DFT results

Compound & Symmetry & Case & Theory & Remark & Interaction energy of the pair (negative for attraction) [eV] \\
\hline
Ta2K4Sb2O11N & P4mm, no. 99 & middle pair & GGA-PBEsol & doubtful & -0.336 \\